Simulation summary

Within optB86b-vdW, triclinic W2S3Se in #1 is found to have a theoretical largest energy gap near the Fermi level of 1.006 eV and a theoretical gap between the highest occupied and lowest unoccupied levels of 1.006 eV. A neutral Au-on-Bi antisite defect in tetragonal MgAu5Bi in #123 (28-atom cell, μ_i = μ_i(pure element)) was studied in HSE (remark: doubtful: it includes the strain energy of another functional's geometry), where its E_form equals 0.3 eV.